Computed values

[r2SCAN+rVV10] amorphous Al2O3 with 7.2 OH per nm², reaction [C2H5O]* + MoF6 → F* + [C2H5O]MoF5 at a full inhibitor layer of ethanol (bound by EtOH + OH* → C2H5O* + H2O; 5.4 per nm²), less one molecule per cell,, 1.11 nm² cell (remark: not checked against measurements; from a constrained structure, not a true saddle; one patch of a glass that a learned potential made; the slab has a lower form): apparent activation energy relative to the separated reactants = -0.57 eV, energy barrier with respect to the adsorbed state = 0.29 eV
[ωB97X-D3(BJ)] gaseous Ge(dmamp)2, name: bis(1-dimethylamino-2-methyl-2-propoxo)germanium: shortest central atom–ligand distance d(Ge–O) = 1.846 Å, maximum Ge–O distance (central atom to ligand) = 1.868 Å, shortest central atom–ligand distance d(Ge–N) = 2.314 Å, maximum Ge–N distance (central atom to ligand) = 2.549 Å, ∠N–Ge–N = 152 deg, smallest ∠(N–Ge–O) = 77 deg